Simulation summary

Measurements on Gd2Si2O7 (type E (orthorhombic), Pna21) find a density of 5.51 g/cm³ (powder, X-ray density). With r²SCAN, we obtain for monoclinic Gd2Si2O7 (gadolinium pyrosilicate) (space group No. 12) a ρ of 5.42 g/cm3, an energy relative to competing phases of 9 meV atom⁻¹ and a cohesive energy of 6.80 eV/atom.

With the study of doping limits (r2SCAN+rVV10, against HSE06's band edges), we obtain for monoclinic Cs2GeSb2 (space group No. 15) a p-type Fermi-level pinning energy above the valence-band maximum of -0.45 eV and an n-type doping limit below the CBM of -0.41 eV.

Calculations on RhTc2O6 (space group P42/mnm) with r²SCAN yield a maximum on-site magnetic moment of 1.37 Bohr magnetons, a net magnetization of 0.00 T and an energetic preference for ferromagnetism over the lowest-lying alternative ordering of -101 meV per magnetic atom.

Calculations on orthorhombic LaReO4(CO3) (space group No. 29) with r2SCAN+rVV10 yield a mean atomic volume of 15.8 Å^3/atom.

Calculations on Ba(O2)2 (space group P42/mnm) with r²SCAN yield a mean atomic volume of 16.7 Å^3/atom.

With HSE06, we obtain for triclinic GdYSc3GaO6(O2)3 (space group No. 1) a calculated Eg^dir of 5.22 eV.

Calculations on Bi7Ni4AsO24 (space group P2/c) with HSE06 yield a calculated E_gap of 0.85 eV.

With r²SCAN, we obtain for hexagonal CuAu6Ga2 (space group No. 189) a net magnetization of 0.00 μ_B/atom.

Calculations on rhombohedral Ni8Ti7TaO24 (space group No. 146) with r²SCAN (remark: the magnetic order is undecided) yield a net magnetization of 0.38 μ_B/atom.

Calculations on tetragonal Fe2Al3 (space group No. 139) with r²SCAN yield a shear modulus μ of 101 GPa and an E of 239 GPa.

With r²SCAN, we obtain for tetragonal TiWFe4Al2(100) (space group No. 123) (spin polarization neglected) a specific surface energy of 3.24 J/m^2.

With r²SCAN, we obtain for trigonal Hf3Hg4B4 (space group No. 164) a heat of formation of -0.57 eV/atom.

With r²SCAN, we obtain for tetragonal Ba4Pb2CuTi4TaNb2O22 (space group No. 123) a heat of formation of -2.92 eV/atom.

With r2SCAN+rVV10, we obtain for FrSbS3 (space group P21) a net magnetization of 0.00 μ_B/atom.

Calculations on orthorhombic Mg2ZnS3 (space group No. 36) with r²SCAN yield a net magnetization of 0.00 μ_B/atom.

With r2SCAN+rVV10, we obtain for CuAu-I ordered InGaAs2 (space group P-4m2) a mean atomic volume of 25.2 Å^3/atom.

Calculations on rhombohedral Sr2NBr (strontium nitride bromide) (space group No. 166) with r²SCAN yield a net magnetization of 0.00 μ_B/atom.

With r2SCAN+U, we obtain for CuCoAl2O6 (space group R3) a maximum on-site magnetic moment of 1.00 Bohr magnetons, a net magnetization of 0.00 T and an energetic preference for ferromagnetism over the lowest-lying alternative ordering of -2 meV per magnetic atom.

Calculations on tetragonal Pd5ZnI (space group No. 123) with r²SCAN yield a net magnetization of 0.00 μ_B/atom.

With HSE06, we obtain for orthorhombic Ba2CdO3 (space group No. 71) a calculated Eg^dir of 1.79 eV and a calculated band gap including spin-orbit coupling of 1.78 eV.

Calculations on GdAl23TiGe5O48 (space group P1) with HSE06 yield a calculated E_gap of 4.54 eV.

Calculations on triclinic ZnIn3Al3SnN8 (space group No. 1) with G₀W₀@r2SCAN (with r2SCAN's spin-orbit coupling added) yield a calculated G0W0+SOC direct band gap of 2.55 eV and a calculated offset of the smallest direct gap above the band gap in G0W0 with SOC of 0.00 eV.

Calculations on rhombohedral Mg3Ga2Te4O18(10-14) (space group No. 155) with r²SCAN (remark: may be polar) yield a specific surface energy of 1.23 J/m^2.

Calculations on tetragonal MoPd (space group No. 129) (spin polarization neglected) with r²SCAN yield a heat of formation of -0.03 eV/atom.